{"formula": "amorphous SiO2 with 4.1 OH/nm²", "case": "reaction O-H* + Hf(OtBu)4 → O-Hf(OtBu)3* + tBuOH (Hf(OtBu)4 = tetrakis(tert-butoxo)hafnium) at a full inhibitor layer of bis(dimethylamino)dimethylsilane (bound by SiMe2(NMe2)2 + H* → SiC4H12N* + C2H7N; 2.1 per nm²), 1.45 nm² cell", "xc": "ωB97M-V//r²SCAN+rVV10", "remark": "not checked against measurements; crowded by its periodic images; one patch of a glass that a learned potential made; the slab has a lower form", "energy barrier with respect to the adsorbed state [eV]": 1.32}
{"formula": "Si(100)-(2×1), with one Cl on each dimer atom", "case": "etch step (*Si)GeCl3 + HCl(g) → *SiH + GeCl4(g) (HCl breaking the last Ge-Si back bond; once the site has reacted with 2 Cl2; Ge in place of the reacting Si atom), 1.18 nm² cell", "xc": "HSE06-D3(BJ)//r²SCAN+rVV10", "remark": "r2SCAN+rVV10 missed its lab check on barriers; includes the strain of a crowded layer", "activation barrier from an intermediate [eV]": 0.71, "transition-state energy vs. reactants at infinite separation [eV]": 0.26, "energy barrier of the back reaction from the adsorbed products [eV]": 2.63}